{"compound": "gas-phase reaction Sn(NMe2)3(OiPr) → Sn(NMe2)3 + OiPr", "method": "ωB97M-V//PBE0-D3(BJ)", "remark": "not checked against measurements", "bond dissociation enthalpy at 298 K [kJ/mol]": 318.8, "Gibbs energy of reaction at 298 K and 1 bar [kJ/mol]": 262, "Gibbs energy of reaction at 500 K and 1 bar [kJ/mol]": 221, "Gibbs energy of reaction at 700 K and 1 bar [kJ/mol]": 180}
{"compound": "gas-phase reaction TiMe2 → TiMe + Me", "method": "ωB97M-V//PBE0-D3(BJ)", "bond dissociation enthalpy at 298 K [kJ/mol]": 264.1, "Gibbs energy of reaction at 298 K and 1 bar [kJ/mol]": 226, "Gibbs energy of reaction at 500 K and 1 bar [kJ/mol]": 200, "Gibbs energy of reaction at 700 K and 1 bar [kJ/mol]": 174}
{"compound": "the gas-phase reaction ReCp(CO)2(PH3) → ReCp(CO)2 + PH3", "method": "CCSD(T)//PBE0-D3(BJ)", "remark": "not checked against measurements", "bond dissociation enthalpy at 298 K [kJ/mol]": 233.0}
{"compound": "the gas-phase reaction In(dmae) → In + dmae", "system": "dmae: 2-dimethylaminoethoxo", "method": "CCSD(T)//PBE0-D3(BJ)", "remark": "not checked against measurements; spin-orbit coupling is treated only roughly", "bond dissociation enthalpy at 298 K [kJ/mol]": 382.4}